Simulation summary

SrPdCd4 (P-6m2, hexagonal), in the unit cell of SrPdAg4; r2SCAN; nearest-neighbor distance averaged over all atoms 2.855 angstrom; Cd-site bond distance averaged over the first neighbor shell 2.809 angstrom
B2NP (P-4m2), +2.4% biaxial strain in the (001) plane, other dimensions held; PBEsol; nearest-neighbor distance averaged over all atoms 1.759 angstrom; shortest N–X distance (X in the first shell) 1.709 angstrom; largest N–ligand distance in the first coordination shell 1.709 angstrom
MoIr3 (P63/mmc, hexagonal), +2.4% biaxial strain in (11-20), no Poisson relaxation; r2SCAN; nearest-neighbor distance averaged over all atoms 2.747 angstrom; shortest Mo–X distance (X in the first shell) 2.752 angstrom; largest Mo–ligand distance in the first coordination shell 2.804 angstrom
zincblende MgO, in the unit cell of ZnO; PBEsol; nearest-neighbor distance averaged over all atoms 1.970 angstrom; average nearest-neighbor distance at the 4-coordinate Mg site 1.970 angstrom
AgGeSeS2 (C2/m, monoclinic), +3% biaxial strain in (001), no Poisson relaxation; r²SCAN+D3(BJ); nearest-neighbor distance averaged over all atoms 2.317 angstrom; shortest Ag–X distance (X in the first shell) 2.502 angstrom; largest Ag–ligand distance in the first coordination shell 2.604 angstrom
InGaAs2O8 (P-1), on the lattice of InGaSb2O8; r2SCAN; nearest-neighbor distance averaged over all atoms 1.913 angstrom; average nearest-neighbor distance at the 6-coordinate As site 1.924 angstrom
MoPt (Pmma, orthorhombic), shear strain of +1.2% between the [010] and [001] directions; r2SCAN; nearest-neighbor distance averaged over all atoms 2.729 angstrom; shortest Pt–X distance (X in the first shell) 2.729 angstrom; largest Pt–ligand distance in the first coordination shell 2.845 angstrom
GaInAsSb (P3m1), +1.5% biaxial strain in the (11-20) plane, other dimensions held; r2SCAN; nearest-neighbor distance averaged over all atoms 2.626 angstrom; shortest As–X distance (X in the first shell) 2.484 angstrom; largest As–ligand distance in the first coordination shell 2.681 angstrom